Simulation summary

At the B3LYP-D4/C-PCM with 12 explicit outer waters level, [In(HSO4)(H2O)5]²⁺(aq) (octahedral, singlet, ligand bound by 1 sulfuryl O, protonated at sulfuryl O; ligand, in any protonation state: sulfate) shows a mean bond length from In to the ligand's sulfuryl O of 2.204 Å, an average In–Ow bond distance of 2.191 Å, a count of donated hydrogen bonds to outer-sphere water of 10 and a H-bond count with outer waters (solute as acceptor) of 2. According to B3LYP-D4/C-PCM with 12 explicit outer waters, aqueous [In(SO4)(OH)(H2O)4] (octahedral, singlet, ligand bound by 1 sulfuryl O; ligand, in any protonation state: sulfate) has a mean bond length from In to the ligand's sulfuryl O of 2.212 Å, an average indium–hydroxide bond distance of 2.099 Å, an average In–Ow bond distance of 2.221 Å, a count of donated hydrogen bonds to outer-sphere water of 6 and a H-bond count with outer waters (solute as acceptor) of 6.